Computed values

Compound	Symmetry	Functional	Volume [Å3/atom]
WP$_{4}$O$_{12}$	I-4, no. 82	r²SCAN	11.6
TaMoSb	P4/nmm	r²SCAN	20.6